We ran HSEsol on Ti4Fe (I4/m) and found that its lowest optical phonon at the zone centre (negative if imaginary) is 12.51 cm⁻¹.

When the vanadium molybdenum nitride V₅MoN₆ (No. 189) is calculated with PBEsol, the lowest optical phonon at the zone centre (negative if imaginary) is 287.4 cm⁻¹, the resistivity from phonons at 300 K (in the basal plane) is 9.808 μΩ cm, the resistivity from phonons at 300 K (along c) is 8.413 μΩ cm, the electron-phonon coupling constant λ is 0.074 and the electrons' mean free path at 300 K is 28.39 nm.

We ran HSE06 on W2ZnSe4 (Fd-3m) and found that its lowest optical phonon at the zone centre (negative if imaginary) is -350.6 cm⁻¹.

We ran PBEsol on MgHfZn (I4mm) and found that its lowest optical phonon at the zone centre (negative if imaginary) is 137.5 cm⁻¹, its resistivity from phonons at 300 K (in the basal plane) is 16.65 μΩ cm, its resistivity from phonons at 300 K (along c) is 68.53 μΩ cm, its electron-phonon coupling constant λ is 0.338 and its electrons' mean free path at 300 K is 6.304 nm.

When Ga₃BP₄ (No. 160) is calculated with PET-MAD-S 1.6 (machine-learned potential), the lowest optical phonon at the zone centre (negative if imaginary) is 73.98 cm⁻¹.

We ran HSE06 on TaPt intermetallic (No. 63) (-1.5% biaxial strain in the (010) plane) and found that its lowest optical phonon at the zone centre (negative if imaginary) is 93.45 cm⁻¹.

We ran vdW-DF-C09 on CuAl2-type In₂Cu and found that its lowest optical phonon at the zone centre (negative if imaginary) is 74.26 cm⁻¹.

When In4P2BiSb (P-4m2) is calculated with PBEsol+D3, the lowest optical phonon at the zone centre (negative if imaginary) is 23.94 cm⁻¹.

We ran r²SCAN on the hafnium titanium aluminum boride HfTi₂AlB (No. 123) (on the lattice of HfTi2InB) and found that its lowest optical phonon at the zone centre (negative if imaginary) is 154.7 cm⁻¹.

When Al3P2As (P-4m2) (at 2 GPa) is calculated with PBEsol, the lowest optical phonon at the zone centre (negative if imaginary) is 73.13 cm⁻¹, the mean lattice thermal conductivity at 300 K is 34.16 W/(m K), the lattice thermal conductivity across the c axis at 300 K is 39.92 W/(m K), the lattice thermal conductivity along the c axis at 300 K is 22.65 W/(m K) and the mean lattice thermal conductivity at 300 K with a single isotope of each element is 34.16 W/(m K).

We ran HSE06 on Mg₂Sc intermetallic (No. 227) and found that its lowest optical phonon at the zone centre (negative if imaginary) is 109.0 cm⁻¹.

When ordered Ga₀.₁₂₅Al₀.₈₇₅Sb (No. 156) is calculated with PBEsol, the lowest optical phonon at the zone centre (negative if imaginary) is 23.82 cm⁻¹, the mean lattice thermal conductivity at 300 K is 24.78 W/(m K), the lattice thermal conductivity across the c axis at 300 K is 26.80 W/(m K), the lattice thermal conductivity along the c axis at 300 K is 20.72 W/(m K) and the mean lattice thermal conductivity at 300 K with a single isotope of each element is 25.17 W/(m K).

We ran HSE06 on RuB₂ (ruthenium diboride) (No. 59) (+2.25% shear strain between [001] and [100]) and found that its lowest optical phonon at the zone centre (negative if imaginary) is 153.5 cm⁻¹.

We ran optB88-vdW on Pd₃Ag intermetallic (No. 221) and found that its lowest optical phonon at the zone centre (negative if imaginary) is 134.3 cm⁻¹.

When Sr₂Sc intermetallic (No. 166) is calculated with HISS, the lowest optical phonon at the zone centre (negative if imaginary) is 43.80 cm⁻¹.

When Mg₂IrAl₃ intermetallic (No. 166) is calculated with SevenNet-l3i5 (machine-learned potential), the lowest optical phonon at the zone centre (negative if imaginary) is 88.46 cm⁻¹.